{"compound": "rhombohedral YScAl2O6", "space_group": "R32, #155", "method": "hybrid DFT (HSE06)", "remark": "doubtful: it includes the strain energy of another functional's geometry", "energy relative to the composition-weighted average of YAlO3 and ScAlO3 in their R-3c forms [meV/atom]": 13.56}